Calculated properties

bare AlN(10-10), etch step CCl4(g) → CCl3 (on 2 Al) + Cl (on 1 Al), where the CCl3 is held only through its Cl, with no bond from its C to the surface (CCl4 breaking its C-Cl bond), 0.93 nm² cell / rev-vdW-DF2//r2SCAN+rVV10 (remark: not checked against measurements) / reactant adsorption energy (negative if bound): -0.91 eV
InGaZnO4 (R3m) with Ce on 11.1% of the Zn sites (1.4×10²¹ cm⁻³), crystal with Ga and Zn in separate layers, periodic array of neutral dopants, at the undoped r2SCAN lattice, no spin-orbit coupling / TASK on r2SCAN geometries (remark: not checked against measurements; the Fermi level is uncertain) / ε_F − ε_c: 1.213 eV
gas-phase reaction TaBr4F + HF → TaBr3F2 + HBr / transition-state theory with Eckart tunneling on PBE0-D3(BJ)//ωB97X-D3(BJ) (remark: the same calculation in ωB97M-V missed its lab check on rates) / log10 of the high-pressure-limit rate constant (cm³ molecule⁻¹ s⁻¹) at 100 °C: -13.0 / log10 of the high-pressure-limit rate constant (cm³ molecule⁻¹ s⁻¹) at 200 °C: -13.0 / log10 of the high-pressure-limit rate constant (cm³ molecule⁻¹ s⁻¹) at 300 °C: -12.9 / log10 of the high-pressure-limit rate constant (cm³ molecule⁻¹ s⁻¹) at 400 °C: -12.9
dissociation of adsorbed Ni(CH2CHCH2)2 into adsorbed Ni(CH2CHCH2) and CH2CHCH2 on the Al/Ni-terminated NiAl(110) surface bearing 2.1 CH3CH(CH2)CH3 per nm², lateral cell area: 0.94 nm² / rev-vdW-DF2 (remark: this method missed its lab check on clean surfaces' barriers) / activation barrier relative to the adsorbed reactant: 0.28 eV / E_a,app (from the gas-phase reactant): -0.64 eV / TS energy shift, covered minus clean surface, gas-referenced: 0.20 eV
cassiterite (stannic oxide), Au-on-Sn substitution, charge -1, spin 1, about D2h symmetry, nucleus: Sn with 6 O at 2.02 to 2.07 Å, 3.72 Å from the atom with the most spin, mean of 4 alike / PBEsol on HSE06 geometries (remark: the ground state is unsure; the isotropic part lacks core polarization) / ¹¹⁹Sn isotropic hyperfine parameter: -39.4 MHz / anisotropic ¹¹⁹Sn hyperfine coupling constant b (A∥ = a + 2b): -3.20 MHz
4H-carborundum, defect pair of a H interstitial defect and an O-on-C substitution, 4H, q = -1, C site (4 × Si at 1.89 Å) / r²SCAN (remark: such values missed their lab check) / initial-state C 1s BE shift vs. pristine bulk (one atom, 2.3 Å from defect center): -0.62 eV / carbon 1s initial-state core-level shift (CLS) in binding energy with respect to the pristine crystal, for the one atom with the lower value among 2 inequivalent types 2.6 Å from the center of the defect: -0.48 eV / initial-state C 1s core-level binding energy shift relative to the pristine crystal for an atom 2.6 Å from the defect center (higher value of 2 inequivalent site types at that distance): -0.31 eV / initial-state C 1s BE shift vs. pristine bulk (one atom, 2.9 Å from defect center): -0.58 eV / initial-state C 1s BE shift vs. pristine bulk (one atom, 3.0 Å from defect center): -0.65 eV / initial-state C 1s BE shift vs. pristine bulk (one atom, 3.1 Å from defect center): -0.47 eV
beta-Si3N4 (space group P63/m), B on Si's site next to C on Si's site, net spin 2 μB at charge +1 and 1 μB at charge 0, in a metastable form at charge 0 / HISS (remark: such values missed their lab check) / ΔE_rel at q = +1, initial geometry q = 0: 1.08 eV / S_HR in charge state +1, from the geometry of charge state 0: 17 / effective phonon energy ħΩ in charge state +1, along the +1/0 configuration coordinate: 59 meV / ΔE_rel at q = 0, initial geometry q = +1: 1.22 eV / S_HR in charge state 0, from the geometry of charge state +1: 17 / effective phonon energy ħΩ in charge state 0, along the +1/0 configuration coordinate: 65 meV
reaction of [Cr(CH3N5)(OH)(H2O)4]²⁺ with CH2N5⁻ in water to give [Cr(CH3N5)2(OH)2(H2O)2]⁺ and H2O, ligand, in any protonation state: 5-aminotetrazolate / ωB97M-V/SMD//B3LYP-D4 with 12 explicit outer waters (remark: this method missed its lab check; the method's mean absolute error on like measurements is 2.5 log units) / log10 of the complex formation constant at 25 °C: 5.2 / standard Gibbs free energy change for the reaction at 25 °C: -29.5 kJ mol⁻¹
1L-PtSe2 on polar 1L-CuBiP2Se6, √3×√3 supercell stacked on 1×1 with a 30° rotation, lattice mismatch taken up by the polar layer, whose dipole points away from the PtSe2 on its side without Cu / r2SCAN+rVV10 (remark: not checked against measurements) / valence band maximum relative to the vacuum above (at 0.47 of the way from Γ to M in the supercell's folded zone): -5.852 eV / projected weight of the highest-energy valence band state on layer 1 from the bottom: 54 % / projected weight of the highest-energy valence band state on layer 2 from the bottom: 46 % / conduction band minimum relative to the vacuum above (at 0.71 of the way from Γ to K in the supercell's folded zone): -4.402 eV / share of the CBM partial charge density in layer 1 from the bottom: 9 % / share of the CBM partial charge density in layer 2 from the bottom: 91 %
a-InGaZnO (In:Ga:Zn = 3:2:1), In atom (bonded to 7 O at 2.10 to 2.39 Å), undefected host, quenched structure no. 6 / r²SCAN (remark: such values missed their lab check, which had only other elements; a learned potential made the glass) / nuclear quadrupole interaction constant C_Q(¹¹⁵In): 184 MHz / EFG tensor asymmetry: 0.19
(01-12) InF3 surface, reaction In* + 3 F* + 2 Hdmae(g) → In vacancy + InF(dmae)2(g) + 2 HF(g) (dmae = 2-dimethylaminoethoxide) at a top In atom (originally bonded to 6 F), A = 1.17 nm² per surface cell / rev-vdW-DF2//r2SCAN+rVV10 (remark: r2SCAN+rVV10 missed its lab check on which materials etch) / net reaction energy per atom removed: 3.12 eV
hydroxylated bixbyite Y2O3(111), with 3.1 bridging OH per nm², O atom (in C2H3O2; bonded to C, and to Y of the surface) of reacted acetic acid (split into C2H3O2 (on Y) and H (on O)), coverage 0.52 per nm² / r2SCAN on r2SCAN+rVV10 geometries (remark: other products may be lower) / Bader charge on O in the ground state: -1.28 e / atoms-in-molecules (AIM) charge on O with the core vacancy present and its charge counted: -0.73 e / extra electrons in the adsorbate's Bader volumes with the core hole relative to the ground state (overestimate of charge transfer): 0.15
Si-doped MgZnO2 (Pmc2₁), 12.5% Si_Mg, 2.6×10²¹ cm⁻³, ordered alloy, periodically repeated neutral dopants, lattice constants fixed at the undoped r2SCAN values, no SOC / TASK on r2SCAN geometries (remark: not checked against measurements) / E_F − E_C (rigid-band approximation, undoped host at the same electron concentration): 2.098 eV / rigid-band density of states at the Fermi level of the undoped host at the same electron concentration: 5.3e+21 per eV per cm³
Mg3CdTe4 (space group P-43m), F interstitial defect, alloy with ordered site occupancies / r2SCAN+rVV10 / minimum F–Mg interatomic distance in charge state +1: 1.91 angstrom / minimum F–Mg interatomic distance in charge state 0: 2.03 angstrom
dissociation of adsorbed SiI3CH3 into adsorbed CH3 and SiI3 on Si/Ti-terminated C54-TiSi2(131) (axis setting a < b < c) / harmonic transition-state theory on RPBE//rev-vdW-DF2 (remark: an adsorbate has partly split; it probably has a faster way to split; only an estimate, as no saddle converged) / log10 k_fwd (s⁻¹) at 200 °C: 5.8 / log10 k_fwd (s⁻¹) at 300 °C: 7.0 / log10 k_fwd (s⁻¹) at 400 °C: 7.8
non-crystalline In-Zn oxide of metal composition In:Zn = 1:2, O atom (bonded to 1 In and 3 Zn; 3.65 Å from the defect) at an O vacancy (charge 0; the missing O was bonded to 5 Zn; nearest metals Zn at 1.7 Å, Zn at 1.8 Å, Zn at 2.0 Å, Zn at 2.1 Å and Zn at 2.5 Å) / r²SCAN (remark: not checked against measurements; a learned potential made the glass; it may ionize in a larger cell; with the core hole its sign may differ) / initial-state contribution to the O 1s binding energy shift from the average over O atoms in the defect-free film: -0.33 eV / ΔE_B(O 1s, initial state) with respect to the same site in the defect-free cell: -0.25 eV
bare Pd(111), surface Pd atom (bonded to 9 Pd, and to Hf of the adsorbate; level with the adsorbate-free surface's top heavy atom; one of 2 alike) beside intact adsorbed Hf(NMe2)4, coverage 0.95 per nm² / RPBE ΔSCF on r2SCAN+rVV10 geometries (remark: its lab check passed, but had no case like this) / Pd 3d5/2 core-level binding energy relative to E_F (calibrated against one experimental peak): 335.28 eV / binding energy offset of the palladium 3d5/2 photoemission peak from the substrate's own peak: 0.20 eV
rhenium (space group P6_3/mmc), freestanding nanowire (growth direction [10-10], diameter 0.56 nm), longitudinal transport at 300 K, 8 atoms per period / PBEsol on rescaled r2SCAN geometries (remark: not checked against measurements) / ballistic electrical conductance for a chemical potential shift of -0.2 eV: 3.59 G₀ / ballistic electrical conductance for a chemical potential shift of -0.1 eV: 2.82 G₀ / ballistic electrical conductance for a chemical potential shift of +0.1 eV: 5.29 G₀ / ballistic electrical conductance for a chemical potential shift of +0.2 eV: 3.71 G₀
elementary step CH2CCHC(CH2)O* → CH2C(O)CHCCH* + H* at the Al/Ru-terminated (110) surface of RuAl / harmonic transition-state theory on RPBE//rev-vdW-DF2 / log10 k_fwd (s⁻¹) at 200 °C: 11.6 / log10 k_fwd (s⁻¹) at 300 °C: 11.9 / log10 k_fwd (s⁻¹) at 400 °C: 12.1 / log10 of the reverse reaction rate per site in s⁻¹ at unit coverages and 300 °C: 8.1
pre-reactive complex for gas-phase ligand exchange between TaH(CH3O)4 and AlH3 to form TaH2(CH3O)3 and AlH2(CH3O), singlet spin state / ωB97X-D3(BJ) / tantalum–oxygen distance for the bond that the reaction cleaves: 1.89 angstrom / Mayer bond index of the Ta-O bond that the reaction cleaves: 1.11 / aluminum–hydrogen distance for the bond that the reaction cleaves: 1.68 angstrom / Mayer bond index of the Al-H bond that the reaction cleaves: 0.56 / distance between the Ta and H atoms that become bonded in the reaction: 2.02 angstrom / tantalum-hydrogen bond order from Mayer analysis for the bond that the reaction forms: 0.37
zinc blende gallium(III) arsenide (space group F-43m), W-on-Ga substitution, uncharged, spin moment 1 μ_B per defect, 1e20 defects per cm³ / r2SCAN + T-matrix and Boltzmann transport (remark: this method missed its lab check; leaves out scattering by the defect's spin or reorientation; rough, as the forces aren't linear in the displacement; the force constants are rough; sensitive to a small gap between the defect's levels) / ⟨τ_ph-def⁻¹⟩ at 0.5 THz (IFC perturbation only): 0.040 ns⁻¹ / ⟨τ_ph-def⁻¹⟩ at 1 THz (IFC perturbation only): 0.60 ns⁻¹ / ⟨τ_ph-def⁻¹⟩ at 1.5 THz (IFC perturbation only): 3.8 ns⁻¹ / ⟨τ_ph-def⁻¹⟩ at 2 THz (IFC perturbation only): 24 ns⁻¹ / ⟨τ_ph-def⁻¹⟩ at 3 THz (IFC perturbation only): 38 ns⁻¹ / ⟨τ_ph-def⁻¹⟩ at 4 THz (IFC perturbation only): 3.4 ns⁻¹
pristine CoSi2(111) terminated by a complete Si–Co–Si triple layer, Cl atom (bonded to Mo, and to Si of the surface; one of 2 alike) of intact adsorbed MoCl5, at a coverage of 0.91/nm² / RPBE ΔSCF on r2SCAN+rVV10 geometries (remark: not checked against measurements; at best metastable, as a reacted form is lower) / Cl 2p3/2 binding energy shift relative to Cl bonded to H in gas-phase HCl (work function of the adsorbate-free surface added): -3.40 eV
the gas-phase dissociative ionization e⁻ + MnMe(CO)3 → MnMe(CO)2 + CO⁺ + 2 e⁻ / CCSD(T)//ωB97X-D3(BJ) (remark: not checked against measurements; some of this molecule's thresholds have a large triples correction; a ground state's spin is unsure) / 0 K thermochemical threshold energy: 15.26 eV
IrO2 (space group P42/mnm), interstitial Ar, most stable site, Ar next to 6 O and 6 Ir, Ar taken from Ar gas / PBEsol on rescaled r2SCAN geometries (remark: not checked against measurements) / solution energy without ZPE correction: 8.65 eV / heat of solution with the ZPE correction calculated in r2SCAN: 8.72 eV